- Re2SbO6 (C2/c, No. 15): r2SCAN states at the Fermi level 0.24 per eV per atom
- Hf2P (Pnnm): r2SCAN (remark: metallic, and in good metals electrons carry most of the heat) bulk over shear modulus 1.84, longitudinal sound speed 4.77 km/s, transverse sound speed 2.68 km/s, mean sound speed 2.98 km/s, Debye temperature 336 K, minimum lattice thermal conductivity 0.81 W/(m K)
- CaAg2GeSe4 (I222, No. 23): r2SCAN+rVV10 field gradient Vzz (Ag) 12.2 ×10²¹ V/m², field gradient's asymmetry (Ag) 0.92, field gradient Vzz (Ca) -2.37 ×10²¹ V/m², field gradient's asymmetry (Ca) 0.02, quadrupole coupling size (Ca) 2.34 MHz, highest NQR line (Ca) 0.501 MHz
- K3Tl5Br8 (R-3m, No. 166): r2SCAN+rVV10 field gradient Vzz (K) -0.054 ×10²¹ V/m², field gradient's asymmetry (K) 0.02, quadrupole coupling size (K) 0.079 MHz, highest NQR line (K) 0.040 MHz